[an optimally tuned hybrid with spin-orbit coupling] AlNaTe₂ (space group I4/mcm, No. 140): theoretical energy band gap = 2.37 eV